First-principles data

| formula | space group | case | method | remark | result | measured |
|---|---|---|---|---|---|---|
| Ca₁₄Ti₁₃H₂O₃₉ | Pm | - | r2SCAN+U | - | calculated density 3.81 g/cm^3; decomposition energy (negative if stable) 30 meV atom⁻¹ | - |
| Pr₂CuGe₆ | C2/m | - | r2SCAN | - | atomic volume 21 Å³ per atom | - |
| Mn₃Co₂As₅(112̄0) | P6₃/mmc | slab: large | RPBE | - | H adsorption energy (RPBE) -0.16 eV; S adsorption energy (RPBE) -0.76 eV; RPBE adsorption energy of H relative to that of S 0.59 eV | - |
| Sr₇Cu₁₆SnO₂₄ | Pmm2 | - | r2SCAN+U | - | net magnetization 0.0 μB per atom | - |
| AgBi₁₂In₁₉O₄₈ | P1 | - | r2SCANh | - | atomic volume 15 Å³ per atom | - |
| Sm₆ReO₁₂ | R3̄ | - | r2SCAN | - | formation energy -3.4 eV/atom | - |
| Cu4O3 | I41/amd | - | r2SCAN+U+rVV10 | - | B0 142 GPa | - |
| Ag₂In₂TeS₃(001) | C2 | - | r2SCAN+rVV10 | from the mean of two faces 0.5 eV apart | CBM depth below vacuum (semi-local functional) 4.89 eV; semilocal ionisation potential IP = E_vac − EV 5.71 eV | - |
| Ba2Ca2MgSi2N6 | C2/c | - | HSE06 | - | calculated bandgap 3.3 eV | - |
| ScMgPt2 | Fm-3m | - | r2SCAN | - | net magnetization 0.0 μB per atom | - |
| Hf₅Si₄(001) | P4₁2₁2 | - | r2SCAN | - | surface formation energy 2.2 J/m^2 | - |
| h-MgO | - | - | HSE06 | - | calculated minimum direct energy gap 5.04 eV | MgO (rock-salt, Fm-3m): band gap 7.8 eV (approximate) |
| Rh₅HgSn₆ | P4/mmm | - | a learned potential, on slabs that it relaxed and DFT didn't | - | mean surface energy γ of the equilibrium morphology (slabs relaxed by ML force field, not by DFT) 0.74 J/m^2; area fraction of the dominant facet family in the Wulff shape (MLIP-relaxed slabs, no DFT relaxation) 52 %; flatness of the Wulff construction from slabs optimized with a machine-learned interatomic potential and not with DFT 1.56; equilibrium morphology elongation (slabs optimised with an ML potential, not with DFT) 1; sphericity Ψ of the Wulff construction from slabs optimized with a machine-learned interatomic potential and not with DFT 0.83 | - |
| Ni₉Si(131) | Cmmm | - | r2SCAN | - | workfunction 4.7 eV | - |
| Rh₂Ti₃Cl₁₈(001) | I4₁22 | - | r2SCAN | on (001), with the saddle 0.39 eV below the gas | energy barrier for dissociating gaseous H₂ on the surface (r²SCAN) 0 eV | - |
| Cu₂Ni₂Mo₃O₁₂ | C2/c | - | r2SCAN+U | - | B0 67 GPa | - |
| Na8Bi3Nb5O24 | R3 | - | r2SCAN | - | G-modulus 38 GPa; Young's modulus of elasticity 97 GPa | - |
| CaPbS₂ | Cmmm | - | r2SCAN+rVV10 | - | formation energy -1.6 eV/atom | - |
| Sc2CuAs | Pmmn | (111) surface | r2SCAN | - | workfunction 3.9 eV | - |
| Cu₃Ta₄O₁₂ | R3c | - | r2SCAN | - | formation energy -2.4 eV/atom | - |
| Ti₃TaSiB₇ | Cmcm | - | r2SCAN | - | formation energy -1.0 eV/atom | - |
| pyrite-type ZnS₂ | - | - | HSE06 | - | atomic volume 18 Å³ per atom | - |
| LaSbS3 | P21/c | - | an optimally tuned hybrid (PBE-based) | - | tuned SR EXX fraction 27.0 %; ⟨r²⟩ − ⟨r⟩² of the Wannier function used for tuning 2.49 Å² | - |
| Y₃Sc₇O₁₄(103̄) | Cm | - | PBEsol | - | surface formation energy 1.4 J/m^2 | - |